rev-vdW-DF2 predicts that the reaction Ir(EtCp)(cod)* + O* → Ir(cod)* + cyclo[C(CH2CH3)(O)CHCHCHCH]* on Ir(211) (cod: 1,5-cyclooctadiene) (remark: the saddle is only one stage's, and another may be higher; the barrier may be far too high, as the path may not begin at the reactant's lowest pose; DFT didn't follow the whole path) has an Ir–C distance in the transition state, breaking bond of 2.30 angstrom, a TS C···O distance (bond formation) of 2.15 angstrom, an absolute value of the transition-state imaginary frequency, frozen slab of 199 cm-1, a transition-state net Bader charge of the adsorbate of -0.75 e and a zero-point energy contribution to the forward activation barrier of -0.01 eV.